ZrO2:Mg (Pca2₁, 3.12% cation-site substitution, 1.56% of O sites vacant for charge balance), (111)-oriented film at -3% epitaxial strain, biaxial, one Zr31MgO63 special quasirandom structure, uniform switching through the t-phase by r2SCAN+rVV10 (remark: not checked against measurements; the tetragonal structure is distorted; the reversed state isn't stable) → barrier to reach the tetragonal phase 22.2 meV per formula unit
ZrO2:La (Pca2₁, 12.5% cation-site substitution, 3.12% of O sites vacant for charge balance), unstressed, one Zr28La4O62 SQS, uniform polarization inversion, polar → tetragonal → reversed polar by HSE06 on r2SCAN+rVV10 geometries (remark: not checked against measurements; the polar phase is strongly distorted; the tetragonal structure is distorted; the reversed state isn't stable) → barrier to reach the tetragonal phase 7.9 meV per formula unit
Pca2_1 ZrO2:(Gd,Sc) with 6.25% Gd and 6.25% Sc on the cation sublattice and 3.12% charge-compensating V_O on the O sublattice, unstressed, one Zr28Gd2Sc2O62 SQS, uniform polarization inversion, polar → tetragonal → reversed polar by r2SCAN+rVV10 (remark: not checked against measurements; a more distorted form of the stress-free polar phase is lower; the tetragonal structure is distorted; the reversed state isn't stable) → barrier to reach the tetragonal phase 20.4 meV per formula unit
polar orthorhombic (Pca21) ZrO2 with Ba on 6.25% of the cation sites and compensating vacancies on 3.12% of the O sites, stress-free, one quasi-random Zr30Ba2O62 cell, uniform polarization reversal through the tetragonal structure by HSE06 on r2SCAN+rVV10 geometries (remark: not checked against measurements; the tetragonal structure is distorted; the reversed state isn't stable) → barrier to reach the tetragonal phase 24.5 meV per formula unit
Pca2_1 ZrO2:(Al,Ge) with 12.5% Al and 6.25% Ge on the cation sublattice and 3.12% charge-compensating V_O on the O sublattice, unstressed, one Zr26Al4Ge2O62 SQS, uniform polarization inversion, polar → tetragonal → reversed polar by HSE06 on r2SCAN+rVV10 geometries (remark: not checked against measurements; the polar phase is strongly distorted; the tetragonal structure is distorted; the reversed state isn't stable) → barrier to reach the tetragonal phase 18.7 meV per formula unit
Pca2_1 Hf0.5Zr0.5O2:(Y,Gd) with 6.25% Y and 6.25% Gd on the cation sublattice and 3.12% charge-compensating V_O on the O sublattice, unstressed, one Hf14Zr14Y2Gd2O62 SQS, uniform polarization inversion, polar → tetragonal → reversed polar by r2SCAN+rVV10 (remark: not checked against measurements; the tetragonal structure is distorted; the reversed state isn't stable) → barrier to reach the tetragonal phase 24.2 meV per formula unit
polar orthorhombic (Pca21) ZrO2 with Ba on 3.12% of the cation sites and compensating vacancies on 1.56% of the O sites, (111) film at -1% biaxial strain, one quasi-random Zr31BaO63 cell, uniform polarization reversal through the tetragonal structure by r2SCAN+rVV10 (remark: not checked against measurements; the tetragonal structure is distorted; the reversed state isn't stable) → barrier to reach the tetragonal phase 39.4 meV per formula unit
polar orthorhombic (Pca21) Hf0.5Zr0.5O2 with Pb on 6.25% of the cation sites and compensating vacancies on 3.12% of the O sites, stress-free, one quasi-random Hf15Zr15Pb2O62 cell, uniform polarization reversal through the tetragonal structure by r2SCAN+rVV10 (remark: not checked against measurements; the tetragonal structure is distorted; the reversed state isn't stable) → barrier to reach the tetragonal phase 42.5 meV per formula unit
polar orthorhombic (Pca21) ZrO2 with Lu on 18.8% of the cation sites and compensating vacancies on 4.69% of the O sites, stress-free, one quasi-random Zr26Lu6O61 cell, uniform polarization reversal through the tetragonal structure by HSE06 on r2SCAN+rVV10 geometries (remark: not checked against measurements; the polar phase is strongly distorted; the reversed state isn't stable) → barrier to reach the tetragonal phase 3.8 meV per formula unit